crystal & space group & functional & computed minimum direct gap minus fundamental gap from G0W0, excluding exciton binding [eV] \\
\hline
tetragonal tristrontium aluminate & I4/mmm & G₀W₀@r2SCAN & 0.20 \\
tetragonal Al2TeO6 & P42/mnm & G₀W₀@r2SCAN & 0.00 \\